Simulation summary

amorphous In-Ga-Zn-O (In:Ga:Zn = 2:1:1), In atom (with a share of the trapped electrons; neighbours O at 2.09, 2.17, 2.18, 2.21 and 2.42 Å; nearest metal Ga at 2.80 Å; 2.01 Å from the defect) at an O vacancy (charge 0; the missing O was bonded to 2 In, 1 Ga and 1 Zn; nearest metals Ga at 1.7 Å, In at 2.0 Å, In at 2.2 Å, Zn at 2.2 Å and Zn at 3.1 Å); DFT (r2SCAN) (remark: not checked against measurements; a learned potential made the glass; it may ionize in a larger cell; with the core hole its sign may differ); In 1s binding energy shift without final-state effects, relative to the In average in the defect-free film -0.02 eV; In 1s binding energy shift in the initial-state approximation, relative to the same atom without the defect 0.35 eV
amorphous InGaZnO4, In atom (neighbours O at 2.04, 2.04, 2.12 and 2.15 Å; nearest metal Ga at 2.94 Å; 2.48 Å from the defect) at an O vacancy (charge +2; the missing O was bonded to 2 In and 2 Zn; nearest metals Zn at 2.0 Å, In at 2.2 Å, In at 2.5 Å, Zn at 2.6 Å and Ga at 3.1 Å); DFT (r2SCAN) (remark: not checked against measurements; a learned potential made the glass; includes a lasting rearrangement of the glass; without the cell's charged background, about 0.2 eV higher per unit of positive charge; with the core hole its sign may differ); In 1s binding energy shift without final-state effects, relative to the In average in the defect-free film 0.92 eV; In 1s binding energy shift in the initial-state approximation, relative to the same atom without the defect 0.83 eV
amorphous In-Ga-Zn oxide (In:Ga:Zn = 4:2:3), In atom (bonded to 5 O; to 6 O without the defect; 2.22 Å from the defect) at an O vacancy (charge 0; the missing O was bonded to 3 In; nearest metals In at 1.6 Å, In at 2.0 Å, In at 2.2 Å, Ga at 3.0 Å and Zn at 3.2 Å); DFT (r2SCAN) (remark: not checked against measurements; a learned potential made the glass; with the core hole its sign may differ); In 1s binding energy shift without final-state effects, relative to the In average in the defect-free film 0.54 eV; In 1s binding energy shift in the initial-state approximation, relative to the same atom without the defect 0.64 eV
amorphous In-Ga-Zn-O (In:Ga:Zn = 10:1:1), In atom (bonded to 6 O; to 5 O without the defect; 4.00 Å from the defect) at an O vacancy holding one H (charge -1; as H on metal; the missing O was bonded to 3 In; nearest metals In at 2.1 Å, In at 2.2 Å, In at 2.3 Å, In at 2.6 Å and In at 3.6 Å); DFT (r2SCAN) (remark: not checked against measurements; a learned potential made the glass; it may ionize in a larger cell; metals trap two of the electrons, and in HSE06 such forms are almost never as stable as charge +1; without the cell's charged background, about 0.2 eV higher per unit of positive charge; with the core hole its sign may differ); In 1s binding energy shift without final-state effects, relative to the In average in the defect-free film -0.03 eV; In 1s binding energy shift in the initial-state approximation, relative to the same atom without the defect 0.13 eV